DFT results

C diffusion along the coincidence-site-lattice interface between Cu(111) and Ta-terminated WC-structured TaN(0001), matched at 4:3 surface cells, rotated by 30°, TaN strained by -0.6% and -0.6% by RPBE (remark: the same calculation in r2SCAN missed its lab check; an idealized interface; some host atoms leave their sites in the lowest form) => energy difference between interstitial C and the most stable state of C there 0.00 eV